First-principles data

HSE06 hybrid DFT predicts that V2MoCr [Immm, No. 71] has a D(E) averaged from about 0.4 eV below to about 0.4 eV above E_F of 0.726 states/eV per atom.